{"compound": "Ti6PtAu intermetallic", "space_group": "Pm-3", "system": "point defect Ti_Au^{0}, 32-site supercell, all Δμ = 0 relative to the elemental phases", "method": "MS0", "remark": "doubtful: it includes the strain energy of another functional's geometry", "formation energy [eV]": 2.8}
{"compound": "yttrium ruthenium zinc carbide YRu2Zn2C", "space_group": "P4/mmm", "system": "point defect Zn_i^{0}, 24-site supercell, all Δμ = 0 relative to the elemental phases", "method": "optB88-vdW", "remark": "doubtful: it includes the strain energy of another functional's geometry", "formation energy [eV]": 2.5}
{"compound": "Mg5HfAg4 intermetallic", "space_group": "P4/mmm", "system": "point defect Vac_Hf^{0}, 40-site supercell, all Δμ = 0 relative to the elemental phases", "method": "SevenNet-l3i5 (machine-learned potential)", "formation energy [eV]": 1.3}
{"compound": "tantalum palladium telluride Ta2Pd9Te", "space_group": "P4/mmm", "system": "point defect O_i^{0}, 24-site supercell, all Δμ = 0 relative to the elemental phases", "method": "PBEsol", "formation energy [eV]": -0.7}
{"compound": "scandium aluminum nitride Sc6AlN7", "space_group": "C2/m", "system": "point defect Vac_Sc^{0} (site 3 of 3), 42-site supercell, all Δμ = 0 relative to the elemental phases", "method": "r²SCAN", "formation energy [eV]": 9.9}
{"compound": "lutetium copper oxide LuCu2O4", "space_group": "I41/a", "system": "point defect F_i^{0}, 28-site supercell, all Δμ = 0 relative to the elemental phases", "method": "r²SCAN", "remark": "doubtful", "formation energy [eV]": 0.3}
{"compound": "strontium gold germanide Sr2AuGe3", "space_group": "Fmmm", "system": "point defect Vac_Ge^{0} (site 2 of 2), 24-site supercell, all Δμ = 0 relative to the elemental phases", "method": "PBEsol", "formation energy [eV]": 1.6}
{"compound": "MgSc2Pd3 intermetallic", "space_group": "P4/mmm", "system": "point defect Vac_Pd^{0} (next to 4 Mg, 6 Pd and 4 Sc), 24-site supercell, all Δμ = 0 relative to the elemental phases", "method": "PET-OMAD-S (machine-learned potential)", "formation energy [eV]": 2.0}
{"compound": "vanadium nickel phosphide VNiP", "space_group": "P-62m", "system": "point defect Va_V^{0}, 27-site supercell, all Δμ = 0 relative to the elemental phases", "method": "PBEsol", "formation energy [eV]": 1.4}
{"compound": "sodium plutonium oxide Na5PuO6", "space_group": "C2/m", "system": "point defect Vac_Na^{0} (site 2 of 3), 36-site supercell, all Δμ = 0 relative to the elemental phases", "method": "r²SCAN", "remark": "doubtful", "formation energy [eV]": 4.3}
{"compound": "Ge1 O8 Ti3", "space_group": "P-4m2", "system": "point defect Vac_O^{0} (site 2 of 4), 48-site supercell, all Δμ = 0 relative to the elemental phases", "method": "r²SCAN+D3(BJ)", "formation energy [eV]": 5.6}
{"compound": "potassium sodium tantalum oxide KNaTa2O6", "space_group": "Amm2", "system": "point defect Na_K^{0}, 40-site supercell, all Δμ = 0 relative to the elemental phases", "method": "MACE-MPA-0 (machine-learned potential)", "remark": "doubtful", "formation energy [eV]": 0.1}
{"compound": "YZr2Pt9", "space_group": "P4/mmm", "system": "neutral Pt vacancy (site 3 of 4), 24-atom cell, from the pure elements", "method": "HSE06", "remark": "doubtful: it includes the strain energy of another functional's geometry", "formation energy [eV]": 2.6}
{"compound": "HgZn5Se3Te3", "space_group": "Cm", "system": "neutral Se-on-Te antisite (site 2 of 3), 36-atom cell, from the pure elements", "method": "vdW-DF-cx", "remark": "doubtful: it includes the strain energy of another functional's geometry", "formation energy [eV]": -0.6}
{"compound": "Mg1 S3 Te1 Zn3", "space_group": "Pm", "system": "point defect Vac_Zn^{0} (site 2 of 3), 32-site supercell, all Δμ = 0 relative to the elemental phases", "method": "r²SCAN+D4", "formation energy [eV]": 3.4}
{"compound": "Rh14CuAl intermetallic", "space_group": "P4/mmm", "system": "point defect Vac_Rh^{0} (site 3 of 5), 32-site supercell, all Δμ = 0 relative to the elemental phases", "method": "SevenNet-l3i5 (machine-learned potential)", "formation energy [eV]": 1.2}